{"compound": "hydrogenated amorphous silicon carbonitride (SiCN:H) with 39% H (modelled as Si36N22C28H54)", "system": "reaction Si-C + HF → Si-F + H-C of one molecule with one Si-C bond, at one 1.89 Å bond picked as typical, with the attacked Si bonded to 3 N and 1 C, and the leaving C to 2 H and 2 Si at angles of 107°, 110° and 115° to the bond", "method": "PBE0-D3(BJ) on r2SCAN+rVV10 geometries", "remark": "barely checked against measurements; the glass is a bond-switching model; probably about 0.2 eV too low, to judge by coupled cluster on molecules", "transition state energy ETS (referenced to the free gas and pristine glass) [eV]": 1.89, "energy barrier relative to the most stable pre-reaction complex at the bond [eV]": 2.19}
{"compound": "amorphous Ta2O5 with 4.7 OH per 100 Å² of surface", "system": "reaction [C2H5O]* + Hf(NMe2)4 → NMe2* + [C2H5O]Hf(NMe2)3 (Hf(NMe2)4 = tetrakis(dimethylamido)hafnium) at a full inhibitor layer of ethanol (bound by EtOH + OH* → C2H5O* + H2O; 4.7 per nm²), less one molecule per cell,, 1.27 nm² cell", "method": "HSE06-D3(BJ)//r2SCAN+rVV10", "remark": "not checked against measurements; in the adsorbed product the ligand only bridges to the surface; one patch of a glass that a learned potential made; the slab has a lower form", "energy of the adsorbed products relative to the separated reactants [eV]": -1.74}
{"compound": "Si substituting for Mo at the coincidence interface of tetragonal MoSi2(110) with Ti-terminated TiN(111)", "system": "one antisite atom per 0.71 nm², matched at 4:9 surface cells, rotated by 0.1°, TiN strained by 0.9% and 0.6%", "method": "RPBE", "remark": "the same calculation in r2SCAN missed its lab check; an idealized interface, with no sites tried inside the TiN; the conductor would break within itself first", "Rice–Wang change in the work of separation per antisite atom on the TiN fracture surface (negative if embrittling) [eV]": -0.49}
{"compound": "alpha-Ga2O3", "space_group": "R-3c", "system": "interstitial Mg", "method": "DD-RSH-CAM + a hydrogenic model with r2SCAN's band mass", "remark": "a lower state may be missing; the host's gap may be too wide; this method missed its lab check", "charge-state transition level (+2/+1) referenced to the VBM [eV]": 5.83, "charge-state transition level (+2/+1) under the CBM [eV]": 0.07, "charge-state transition level (+1/0) referenced to the VBM [eV]": 5.89, "charge-state transition level (+1/0) under the CBM [eV]": 0.02}
{"compound": "decomposition of surface-bound CH3C(CH2)CH3 to surface-bound CH3C(CH2)CH2 and hydrogen adatom on Ru(10-15)", "method": "r2SCAN+rVV10//rev-vdW-DF2", "remark": "the same calculation in rev-vdW-DF2 missed its lab check", "intrinsic activation energy of the surface step, from the adsorbed reactant [eV]": 0.14, "TS energy vs. gas-phase reactant [eV]": -1.96}
{"compound": "SiI3OH adsorbed on Si-terminated tetragonal WSi2(112)", "method": "rev-vdW-DF2", "remark": "this method missed its lab check", "adsorption energy E_ads (negative = bound) [eV]": -0.82, "formation energy with H2O(g), SiH4(g), HI(g) and H2(g) as reference species [eV]": -3.63}
{"compound": "SnO2 (P42/mnm) heavily doped with H to 1.7×10²¹ cm⁻³ (3.12% substitution of O)", "system": "periodic array of neutral dopants, at the undoped r2SCAN lattice, site symmetry mm2", "method": "DFT-r2SCAN", "remark": "not checked against measurements", "mean nearest-neighbour distance of hydrogen [Å]": 2.133, "length of the shortest bond to hydrogen [Å]": 2.086, "longest H nearest-neighbor bond length [Å]": 2.157, "off-centre displacement of hydrogen [Å]": 0.02, "average bond length of the replaced host atom before doping [Å]": 2.064}
{"compound": "sinoite (Si2ON2)", "system": "silver interstitial", "method": "r2SCAN with HSE06 band edges", "remark": "a lower state may be missing; the carriers may be the host's own; a further charge may be stable", "q_max (stable charge states) [e]": 1, "minimum stable charge state [e]": -1}